First-principles data

1. HfO₂ in P4₂/nmc, no. 137, under biaxial strain of -0.75% in the (001) plane: DFT-PBE strain component in the direction normal to (001) 0.336 %